{"compound": "zinc blende Al0.75Sc0.25N with Ca on 12.5% of the cation sites and compensating vacancies on 4.17% of the N sites", "system": "stress-free, one quasi-random Al30Sc12Ca6N46 cell", "method": "HSE06 on r²SCAN+rVV10 geometries", "remark": "not checked against measurements", "VBO vs. wurtzite phase, anion-site alignment [eV]": -0.11, "LUMO level relative to the wurtzite phase's LUMO, aligned at the anions [eV]": 0.25}